Computed values

An O atom (bonded to 1 In and 2 Ga at 1.84 to 2.19 Å) in amorphous InGaZnO4 generated with a cooling rate of 3 K/ps (quenched sample no. 2, free of defects) was studied in LAK on r2SCAN geometries (remark: such values missed their lab check; a learned potential made the glass), where its ¹⁷O C_Q equals 5.00 MHz. An O atom (bonded to 1 In and 3 Zn; 3.51 Å from the defect) at interstitial H (charge -1; as a hydroxyl; nearest metals Zn at 2.3 Å, In at 2.5 Å, In at 2.6 Å, In at 2.8 Å and In at 2.8 Å) in amorphous InZnO_x (In/Zn = 1/1) was studied in r²SCAN (remark: such values missed their lab check; a learned potential made the glass; metals trap two of the electrons, and in HSE06 such forms are almost never as stable as charge +1; includes a lasting rearrangement of the glass), where its ¹⁷O C_Q equals 2.06 MHz and its asymmetry parameter η of the electric field gradient tensor equals 0.51.